DFT results

DFT (PBE) run on tetragonal CdMgZn2Se4 in P-42m, #111 finished: unit-cell parameter a = 5.891 Å, c lattice constant = 5.968 Å, density ρ = 4.678 g/cm^3, mean nearest-neighbour (NN) spacing = 2.533 Å, shortest Cd–neighbor distance in the first coordination shell = 2.662 Å, longest Cd–X distance (X = first-shell neighbor) = 2.662 Å
DFT (PBE) run on tetragonal Sc2Fe2In in P4/mbm, #127 finished: unit-cell parameter a = 6.970 Å, c lattice constant = 3.711 Å
DFT (PBE) run on trigonal CdZnSSe in P3m1, #156 finished: unit-cell parameter a = 4.089 Å, c lattice constant = 6.833 Å, density ρ = 4.848 g/cm^3, mean nearest-neighbour (NN) spacing = 2.485 Å
r2SCAN+rVV10 run on hexagonal WReS4 in P-6m2, #187, at 6 GPa finished: unit-cell parameter a = 3.129 Å, c lattice constant = 11.64 Å, density ρ = 8.381 g/cm^3, mean nearest-neighbour (NN) spacing = 2.386 Å
PBE+D3(BJ) run on trigonal W3MoS3Se5 in P3m1, #156 finished: unit-cell parameter a = 3.230 Å, c lattice constant = 25.07 Å, density ρ = 8.345 g/cm^3, mean nearest-neighbour (NN) spacing = 2.471 Å, shortest S–neighbor distance in the first coordination shell = 2.416 Å, longest S–X distance (X = first-shell neighbor) = 2.417 Å
PBE+U run on monoclinic AgSnFe2F9 in C2/c, #15 finished: unit-cell parameter a = 7.727 Å, lattice parameter b = 12.62 Å, c lattice constant = 7.689 Å, angle β between the conventional lattice vectors a and c = 96.30 degrees
DFT (PBE) run on orthorhombic Cr3Pd5Cu4 in Pmmn, #59 finished: unit-cell parameter a = 5.430 Å, lattice parameter b = 13.20 Å, c lattice constant = 4.721 Å
PBE+D3(BJ) run on trigonal Ga4SeS3 in P3m1, #156, +1.6% biaxial strain in the (0001) plane finished: unit-cell parameter a = 3.707 Å, c lattice constant = 15.44 Å, density ρ = 4.102 g/cm^3, mean nearest-neighbour (NN) spacing = 2.402 Å, shortest Ga–neighbor distance in the first coordination shell = 2.382 Å, longest Ga–X distance (X = first-shell neighbor) = 2.462 Å
DFT (PBE) run on orthorhombic Lu2YFe in Pnma, #62 finished: unit-cell parameter a = 7.008 Å, lattice parameter b = 8.953 Å, c lattice constant = 6.161 Å
PBE+D3(BJ) run on rhombohedral GeSiC2 in R3m, #160, at 1 GPa finished: unit-cell parameter a = 3.153 Å, c lattice constant = 20.14 Å, density ρ = 3.583 g/cm^3, mean nearest-neighbour (NN) spacing = 1.824 Å, shortest Si–neighbor distance in the first coordination shell = 1.822 Å, longest Si–X distance (X = first-shell neighbor) = 1.822 Å
DFT (PBE) run on monoclinic Ta6CAsN4 in Pm, #6, +3% uniaxial strain along [100] finished: unit-cell parameter a = 5.611 Å, lattice parameter b = 5.988 Å, c lattice constant = 5.458 Å, density ρ = 12.95 g/cm^3, mean nearest-neighbour (NN) spacing = 2.134 Å, shortest Ta–neighbor distance in the first coordination shell = 2.038 Å
DFT (PBE) run on monoclinic H4NiO2Cl2 in C2/m, #12 (remark: doubtful) finished: unit-cell parameter a = 7.640 Å, lattice parameter b = 8.591 Å